Computed values

According to r2SCAN, MoSi₂ (I4/mmm, tetragonal) (C11b phase, strained along the (100) normal, no lateral cell relaxation) has a strain energy at 1.2% tensile strain of 2.5 meV atom⁻¹, a strain energy at 3% tensile strain of 14.9 meV atom⁻¹, a strain energy at 6% tensile strain of 56.6 meV atom⁻¹, a strain energy at 9% tensile strain of 120.4 meV atom⁻¹, a strain energy at 12% tensile strain of 201.9 meV atom⁻¹ and a strain energy at 15% tensile strain of 297.6 meV atom⁻¹.
According to r2SCAN, AlN (P6₃mc, hexagonal) (WZ, [2-1-10] compression, other σij = 0) has a stored elastic energy at 0.8% strain in compression of 0.8 meV atom⁻¹, a stored elastic energy at 2% strain in compression of 4.8 meV atom⁻¹, a stored elastic energy at 4% strain in compression of 19.8 meV atom⁻¹, a stored elastic energy at 6% strain in compression of 46.4 meV atom⁻¹, a stored elastic energy at 8% strain in compression of 86.0 meV atom⁻¹ and a stored elastic energy at 10% strain in compression of 140.3 meV atom⁻¹.
According to r2SCAN, an ordered alloy with B on 1 of 8 Si sites in Si (Fd-3m) (neutral Si7B cell of symmetry P-43m, in shear on (111) along [11-2], other stresses relaxed) has an energy increase ΔE relative to the unsheared crystal at 1.4% shear strain of 0.4 meV atom⁻¹, an energy increase ΔE relative to the unsheared crystal at 3.5% shear strain of 2.7 meV atom⁻¹, an energy increase ΔE relative to the unsheared crystal at 7% shear strain of 11.1 meV atom⁻¹, an energy increase ΔE relative to the unsheared crystal at 10.5% shear strain of 25.7 meV atom⁻¹, an energy increase ΔE relative to the unsheared crystal at 14% shear strain of 46.9 meV atom⁻¹ and an energy increase ΔE relative to the unsheared crystal at 17.5% shear strain of 74.2 meV atom⁻¹.
At the r2SCAN level, SrTiO₃ (Pm-3m, cubic) (cubic perovskite structure, in tension along [111], other stresses relaxed) (remark: in r2SCAN the structure is unstable, or nearly so, even before it's strained; run without spin, though a magnetic state lies lower at the highest stress) shows a strain energy at 1% tensile strain of 1.1 meV atom⁻¹, a strain energy at 2.5% tensile strain of 6.8 meV atom⁻¹, a strain energy at 5% tensile strain of 26.2 meV atom⁻¹, a strain energy at 7.5% tensile strain of 56.9 meV atom⁻¹, a strain energy at 10% tensile strain of 97.8 meV atom⁻¹ and a strain energy at 12.5% tensile strain of 147.6 meV atom⁻¹.
At the r2SCAN level, Rh (Fm-3m, cubic) (tensile axis ∥ [100], all other σij = 0) (remark: run without spin, though a magnetic state lies lower at the highest stress; past the first instability in r2SCAN) shows a strain energy at 12.5% tensile strain of 178.6 meV atom⁻¹, a strain energy at 15% tensile strain of 242.0 meV atom⁻¹, a strain energy at 17.5% tensile strain of 307.6 meV atom⁻¹, a strain energy at 20% tensile strain of 374.4 meV atom⁻¹, a strain energy at 22.5% tensile strain of 442.1 meV atom⁻¹ and a strain energy at 25% tensile strain of 510.4 meV atom⁻¹.
At the r2SCAN level, ZrB₂ (P6/mmm, hexagonal) (AlB₂ prototype, fully relaxed shear in the (11-22)[11-2-3] slip system) (remark: past the first instability in r2SCAN) shows an energy increase ΔE relative to the unsheared crystal at 21% shear strain of 248.4 meV atom⁻¹, an energy increase ΔE relative to the unsheared crystal at 24.5% shear strain of 332.6 meV atom⁻¹, an energy increase ΔE relative to the unsheared crystal at 28% shear strain of 426.6 meV atom⁻¹, an energy increase ΔE relative to the unsheared crystal at 31.5% shear strain of 528.1 meV atom⁻¹, an energy increase ΔE relative to the unsheared crystal at 35% shear strain of 634.8 meV atom⁻¹ and an energy increase ΔE relative to the unsheared crystal at 38.5% shear strain of 742.0 meV atom⁻¹.
At the r2SCAN level, NiAl (Pm-3m, cubic) (compression ∥ [100], all other σij = 0) shows a stored elastic energy at 0.8% strain in compression of 0.3 meV atom⁻¹, a stored elastic energy at 2% strain in compression of 1.9 meV atom⁻¹, a stored elastic energy at 4% strain in compression of 8.3 meV atom⁻¹, a stored elastic energy at 6% strain in compression of 20.3 meV atom⁻¹, a stored elastic energy at 8% strain in compression of 39.3 meV atom⁻¹ and a stored elastic energy at 10% strain in compression of 67.2 meV atom⁻¹.
According to r2SCAN, HfO2 (P21/c) (baddeleyite structure, axes a < b < c, β = 100°, in tension along [100], other stresses relaxed) has a strain energy at 11.2% tensile strain of 111.6 meV atom⁻¹ and a strain energy at 11.6% tensile strain of 117.4 meV atom⁻¹.
According to r2SCAN, HfN (Fm-3m) (in tension along [100], other stresses relaxed) has a strain energy at 1% tensile strain of 2.1 meV atom⁻¹, a strain energy at 2.5% tensile strain of 12.3 meV atom⁻¹, a strain energy at 5% tensile strain of 43.8 meV atom⁻¹ and a strain energy at 7.5% tensile strain of 89.2 meV atom⁻¹.
According to r2SCAN, Ru (P63/mmc) (in compression along [0001], other stresses relaxed) has a stored elastic energy at 12% strain in compression of 407.7 meV atom⁻¹, a stored elastic energy at 14% strain in compression of 542.0 meV atom⁻¹, a stored elastic energy at 16% strain in compression of 684.7 meV atom⁻¹ and a stored elastic energy at 18% strain in compression of 811.4 meV atom⁻¹.
At the r2SCAN level, W (Im-3m, cubic) (under (112)[-1-11] shear, all other stress components relaxed) shows an energy increase ΔE relative to the unsheared crystal at 19.2% shear strain of 243.9 meV atom⁻¹ and an energy increase ΔE relative to the unsheared crystal at 21% shear strain of 276.5 meV atom⁻¹.
According to r2SCAN, SiO₂ (P3₁21, trigonal) (low-quartz structure, uniaxial strain ⊥ (10-10), laterally clamped) (remark: past the peak, where the crystal may have given way) has a strain energy at 37.5% tensile strain of 822.9 meV atom⁻¹.